Computed values

Crystal; Space group; Method; Density of states within about 0.2 eV of the Fermi energy [states/eV per atom]; Average vF [10⁵ m/s]
W2GaC; R3m; PBEsol; 0.615; 4.518